Calculated properties

Q: What does optB86b-vdW give for orthorhombic Ag$_2$GeS$_2$Te (Cmc2$_1$) (remark: doubtful: it includes the strain energy of another functional's geometry)?
A: The formation energy per atom is -0.18 eV atom⁻¹.

Q: What does r²SCAN give for NiInBi (P63mc) (remark: without LO-TO splitting)?
A: The highest-frequency Γ mode without LO–TO splitting is 185 cm-1.

Task: estimate the HSE06 result for BeZnSi2As4 (I-4).
Answer: formation energy per atom -0.29 eV atom⁻¹

Q: What does rVV10 give for trigonal Zr$_2$SnPtTe$_8$ (P3m1)?
A: The min. optical phonon freq. at Γ (imag. as negative) is 14.55 cm-1.

Q: What does PET-MAD-S 1.6 (machine-learned potential) give for tetragonal Mg$_3$Hg$_2$Se$_5$ (I-4m2)?
A: The isotropic shear modulus μ (Hill approximation) is 16.08 GPa, the Young's modulus (Voigt–Reuss–Hill average) is 43.30 GPa, the C$_{11}$ is 72.21 GPa, the C$_{12}$ is 27.82 GPa, the C$_{13}$ is 41.32 GPa and the C$_{33}$ is 57.66 GPa.

Task: estimate the PBEsol result for monoclinic BaGe$_2$O$_5$ (C2/c).
Answer: static dielectric constant 28.3

Q: What does mTASK give for orthorhombic CuGeNO (Pmmn)?
A: The electron effective mass m* is 0.31 m_0.

Task: estimate the PBEsol result for NiZnGa (Imma).
Answer: min. optical phonon freq. at Γ (imag. as negative) 49.56 cm-1